BEEF-vdW predicts that Zn substituting for Ga in ZrAuGa in Pnma (1 in 8) has a calculated highest occupied to lowest unoccupied eigenvalue gap of 0.000 eV. r²SCAN predicts that PdTi2Ge2 in P4/mbm, No. 127 has a V/N of 15.7 Å3/atom. PBE0 gives Mg2Zn4Se4TeS in Cm, No. 8 (remark: doubtful: it includes the strain energy of another functional's geometry) a formation energy referenced to the Imm2 phases of MgZn2Se2Te and MgZn2Se2S of 8.886 meV/atom. PBEsol gives LaSeS in Cm, No. 8 an electron effective mass of 0.55 m0. r²SCAN predicts that neutral antisite Al on the Ga sublattice in MgGaAlO4 in C2/m, No. 12 (42 atoms/cell) has a calculated maximum bandgap in the neighbourhood of the Fermi energy of 4.725 eV and a calculated highest occupied to lowest unoccupied eigenvalue gap of 4.725 eV. PBEsol predicts that Fe-site Sc in LiLa2FeO6 in R-3, No. 148 (1 of 4 replaced) (remark: not the ground state) has a substitution energy of -1.31 eV. r²SCAN predicts that VCr(0 0 1) in Imma, No. 74 (8.3 Å thick) has a ⟨d_NN⟩ of 2.432 angstrom, a film thickness measured between the outermost atomic centers of 6.314 angstrom and a separation of the closest pair of atoms of 2.384 angstrom. r²SCAN gives neutral antisite Si on the Ni sublattice in MnP-type NiSi (supercell size: 32 atoms, chemical potential limit: Si-rich) a formation energy E_f of 2.06 eV.